DFT results

formula & symmetry & functional & remark & result \\
\hline
ordered Ba0.5Ca0.5HfO3 & #107 & r2SCAN & - & net spin moment 0.00 Bohr magnetons per atom \\
BiInO3 & Pna21 & HSE06 & with spin-orbit coupling & signed distance to the hull of all other phases (positive above) 53 meV atom⁻¹ \\